{"compound": "amorphous InGaZnO4 with a low mass density of 4.75 g cm⁻³", "system": "H atom (of a hydroxyl; nearest O at 0.980 and 2.08 Å; its O has In at 2.22 Å (which has 5 O), In at 2.27 Å (5 O), In at 2.33 Å (5 O)) at an O vacancy holding two H (charge +2; as one H on metal and a hydroxyl; the missing O was bonded to 2 In, 1 Ga and 1 Zn; nearest metals Ga at 1.9 Å, In at 2.2 Å, In at 2.6 Å, Zn at 2.6 Å and Zn at 3.5 Å)", "method": "r²SCAN", "remark": "such values missed their lab check, which had only other elements; a learned potential made the glass", "quadrupole coupling C_Q of ²H [MHz]": 0.256, "field-gradient asymmetry η": 0.07}